First-principles data

formula, symmetry, system, method, remark, result
amorphous InGaZnO_x (In/Ga/Zn molar ratio 5/1/6), -, "Zn atom (bonded to 4 O; 2.60 Å from the defect) at interstitial H (charge -1; as a hydroxyl; nearest metals Zn at 2.5 Å, Zn at 2.6 Å, Ga at 2.6 Å, Zn at 2.7 Å and Zn at 3.0 Å)", r2SCAN meta-GGA, "such values missed their lab check; a learned potential made the glass; it may ionize in a larger cell; metals trap two of the electrons, and in HSE06 such forms are almost never as stable as charge +1; includes a lasting rearrangement of the glass", quadrupole coupling C_Q of ⁶⁷Zn 19.6 MHz; field-gradient asymmetry η 0.37
amorphous oxide of In and Zn in the atomic ratio 2:1, -, "O atom (neighbours In at 2.07 Å (which has 5 O), In at 2.13 Å (5 O), In at 2.17 Å (5 O), In at 2.42 Å (6 O); 3.99 Å from the defect) at an O vacancy (charge +2; the missing O was bonded to 2 In and 1 Zn; nearest metals Zn at 1.5 Å, In at 2.1 Å, Zn at 2.7 Å, In at 2.9 Å and Zn at 3.1 Å)", r2SCAN meta-GGA, "not checked against measurements; a learned potential made the glass; without the cell's charged background, about 0.2 eV higher per unit of positive charge; with the core hole its sign may differ", initial-state O 1s binding-energy shift (relative to its element's mean in the defect-free film) -0.18 eV; initial-state O 1s binding-energy shift (relative to the same atom without the defect) -0.41 eV
"Hf0.5Zr0.5O2:(Gd,F) in the polar Pca2₁ phase, 12.5% cation-site Gd and 6.25% anion-site F", -, "mechanically free, single Hf14Zr14Gd4O60F4 SQS, monodomain, long axis as 1, polarization as 3, sign of P taken from the fluorite reference", DFT-LDA, not checked against measurements, elastic constant C11 385 GPa; elastic constant C22 380 GPa; elastic constant C33 366 GPa; elastic constant C23 138 GPa; elastic constant C13 132 GPa; elastic constant C12 162 GPa
monoclinic HfO2, "P21/c, monoclinic", "complex of Zr replacing Hf and Sc replacing Hf (Zr_Hf–Sc_Hf), charge +1, spin 1, about C1 symmetry, nucleus: Zr with 7 O at 2.04 to 2.28 Å, part of the defect, 4.53 Å from the atom with the most spin", DD-PBE0 on HSE06 geometries, -, quadrupole coupling eQVzz/h of ⁹¹Zr -18.1 MHz; net spin on the atom (in its Voronoi cell) -0.002 electrons
"Mo(CO)6 adsorbed on Ge(100)-(2×1), with one OH and one H on each dimer, and every OH on the same side of the row", -, "coverage 0.78 per nm², intact", ωB97M-V//r²SCAN+rVV10, not checked against measurements, adsorption energy (negative if bound) -0.66 eV
HfC, "Fm-3m, cubic", "B interstitial (B_i), B2H6 and H2 partial pressures of 1 bar each, compound formation neglected", r2SCAN meta-GGA, not checked against measurements, log10 of the solubility in B atoms per host atom (100 °C) -33.6; log10 of the solubility in B atoms per host atom (400 °C) -16.1; log10 of the solubility in B atoms per host atom (800 °C) -7.9
monoclinic Ga2O3, -, "complex of Li replacing Ga and Hf replacing Ga (Li_Ga–Hf_Ga), charge +1, spin 1, on the Ga site with 4 O at a mean 1.84 Å and the Ga site with 6 O at a mean 2.00 Å, about C1 symmetry, nucleus: Ga with 6 O at 1.92 to 2.09 Å, 2.02 Å from the atom with the most spin", r²SCAN on HSE06 geometries, -, quadrupole coupling eQVzz/h of ⁶⁹Ga 11.8 MHz; net spin on the atom (in its Voronoi cell) -0.007 electrons
"initially bare W(110), after adsorbing 1.2 I per nm²", -, "reaction 1/2 I2(g) → I(surface), 0.85 nm² cell", rev-vdW-DF2//r²SCAN+rVV10, r2SCAN+rVV10 missed its lab check, mean reaction energy (from zero up to this coverage) -2.49 eV
an In dangling bond (backed by two As and one O) with added H near the interface of Al2O3 on In-terminated InAs(001), -, "0.5 Å into the InAs from interface 2, the lower cation-terminated (001) face of InAs against Al2O3", HSE06 hybrid DFT, one site in one model; a nearby site is lower; a lower state of another sort isn't counted; a lower structure may be missing; not checked against measurements, binding energy (positive if bound) relative to interstitial H 7.0 Å into the InAs (Fermi level at the VBM of InAs) -0.38 eV; binding energy (positive if bound) relative to interstitial H 7.0 Å into the InAs (Fermi level at mid-gap of InAs) -0.14 eV; binding energy (positive if bound) relative to interstitial H 7.0 Å into the InAs (Fermi level at the CBM of InAs) 0.11 eV
gaseous PdMe2(PMe3), -, name: dimethyl(trimethylphosphine)palladium, binary-encounter-Bethe (BEB) theory on G0W0 levels//ωB97X-D3(BJ), not checked against measurements, total electron-impact ionization cross section at 8 eV 0.0937 Å²; total electron-impact ionization cross section at 10 eV 1.18 Å²; total electron-impact ionization cross section at 12 eV 2.67 Å²; total electron-impact ionization cross section at 15 eV 6.03 Å²; total electron-impact ionization cross section at 20 eV 12.4 Å²; total electron-impact ionization cross section at 30 eV 21.1 Å²
transition state 3 in the aqueous-phase Al–As scission of the AlAs model cluster AlCl2(H2O)-AsH2 by H3PO4, -, "3 further explicit waters, etchant at 1 mol/L, a path on which the metal first binds the new group; at this point: Al-As breaks", ωB97M-V/SMD//B3LYP-D4, -, Al-As Wiberg bond order (bond to the leaving group) 0.12; intrinsic atomic orbital charge on the central Al 1.21 e; intrinsic atomic orbital charge on the leaving As 0.14 e
Ti2AlN, "P63/mmc, hexagonal", "F bound to the Ti vacancy, F neighboring 1 Al and 2 Ti, vacancy creation included, reference states: F2(g) for added F, elemental titanium for removed Ti", RPBE on rescaled r²SCAN geometries, not checked against measurements, solution energy (without zero-point energy) 0.28 eV; solution energy (with zero-point energy from r2SCAN) 0.32 eV
"Ru(0001) with 0.25 ML of O in hcp hollows, (2×2)", -, "band of the skeletal bend at C bonded to three C, Pt and Ru (mixed with the rock of CH2 bonded to C and Ru; skeletal bend at CH bonded to two C and Pt; the 4th highest in wavenumber of 4 such; one mode per cell) at the reacting site after the step Pt(MeCp)Me3 → C9H15Pt* + H* (Pt(MeCp)Me3 dissociates at a C-H bond of the ring's methyl), in-plane cell area of 1.0 nm²", r²SCAN+rVV10, such values missed their lab check in r2SCAN+rVV10; the product may have lower forms, harmonic wavenumber 358 cm-1; harmonic wavenumber with D in place of H 313 cm-1
short-circuited capacitor of tetragonal P4mm PbTiO3(001) with Co-terminated CoAl(001) electrodes, -, "16 cation-plane slab terminated by TiO2 at the bottom and PbO at the top, CoAl electrodes (CsCl structure type) strained in-plane to the film, abrupt interfaces, single-domain polarization", spin-polarized r²SCAN+rVV10 on geometries relaxed without spin, not checked against measurements, energy difference between the polarities (polarized up minus down) 0.25 J/m²
hydroxylated α-Al2O3(0001) with 15.3 bridging OH per nm², -, "reaction O-H* + O-In(OH)2* → (O)2In(OH)* + H2O (condensation; following O-H* + InMe3 → O-InMe2* + CH4 and then O-InMe2* + H2O → O-InMe(OH)* + CH4 and then O-InMe(OH)* + H2O → O-In(OH)2* + CH4; the grafted In is bonded to one O and two OH of the surface), in-plane supercell area of 1.37 nm²", HSE06-D3(BJ)//r²SCAN+rVV10, -, "lowest unoccupied level of the slab (after the step, with any gaseous product gone, relative to vacuum) -1.63 eV"
In(CH3)3···CH3CH2OH precursor complex on the gas-phase protolysis pathway to In(CH3CH2O)(CH3)2 + CH4, -, spin singlet, ωB97X-D3(BJ), -, entropy at 298 K and 1 bar relative to the separated reactants -160.9 J/(mol K); total Hirshfeld charge on the first reactant's atoms -0.20 e